Calculated properties

formula; space group; theory; remark; highest zone-center phonon frequency [cm⁻¹]
NbCo3; R-3m; GGA-PBEsol; without LO-TO splitting; 295
SrInClBr2; P2_1/m; GGA-PBEsol; without LO-TO splitting; 185
Y3PtAl3Si2; P-62m; PET-OMAD-S (machine-learned potential); without LO-TO splitting; 340
Ca3Mg2Ag; P4/mmm; GGA-PBEsol; without LO-TO splitting; 208
MgScZr2; P4mm; PET-MAD-S 1.6 (machine-learned potential); without LO-TO splitting; 221
CaYIr2Ga; Imm2; PET-OMAD-S (machine-learned potential); without LO-TO splitting; 230
NbRh2Zn; I4/mmm; GGA-PBEsol; without LO-TO splitting; 218
Ag8Cu; R-3; PET-MAD-S 1.6 (machine-learned potential); without LO-TO splitting; 160
YSc2Cu; Cmcm; PET-OMAD-S (machine-learned potential); without LO-TO splitting; 240
Ir2Ni5Ga; Fmmm; r²SCAN; without LO-TO splitting; 260
Sc5S2; C2/c; GGA-PBEsol; without LO-TO splitting; 345
Pd2NiAu3Sn6; C2/m; MACE-MPA-0 (machine-learned potential); without LO-TO splitting; 196
ZrCoNiSn; F-43m; MACE-MPA-0 (machine-learned potential); without LO-TO splitting; 192
CoPt2Pd; P4/mmm; GGA-PBEsol; without LO-TO splitting; 257
Zr2Ti2N3; C2/m; GGA-PBEsol; without LO-TO splitting; 602
LiBaBi; P6_3/mmc; vdW-DF-cx; without LO-TO splitting; 344